Computed values

When monoclinic In5Rh2 in C2/m, No. 12 is calculated with r²SCAN, the N(E) within ~0.4 eV of E_F is 0.311 states/eV per atom.
When tetragonal Cd2Ge2Sr in I4/mmm, No. 139 is calculated with r²SCAN-L, the N(E) within ~0.4 eV of E_F is 0.345 states/eV per atom.